PBE+D3 run on La5N4Sb (C2/m) finished: volume = 22 Å³/atom